[LDA on r2SCAN+rVV10 geometries] unsupported (001) nanosheet comprising 6 cationic layers of t-HfO2 (P42/nmc), indexed on a 3.6 × 3.6 × 5.2 Å cell, 2×1 cell, bare (remark: not checked against measurements; it may have no barrier to the lower form; only metastable): surface energy per unit area (mean of both faces) = 1.75 J/m^2, relative energy with the bulk monoclinic (P21/c) phase set to zero = 577.6 meV per cation, magnitude of the vacuum-level offset between the two faces = 0.00 eV
[LDA on r2SCAN+rVV10 geometries] a free-standing (-101) film of 8 cation layers cut from monoclinic (P21/c) ZrO2, with 5 H2O taken up on each face per 35 Å² cell (remark: the same calculation in r2SCAN+rVV10 missed its lab check): surface energy per unit area (mean of both faces, relative to the crystal and free H2O at 0 K) = -1.52 J/m^2, ΔE_ads per H2O vs. the bare slab (exothermic if negative) = -1.340 eV